Computed values

| Crystal | Space group | Method | Calculated VBM–CBM gap [eV] |
|---|---|---|---|
| rhombohedral TlAgPb₂Cl₆ | R3 | HSE | 4.07 |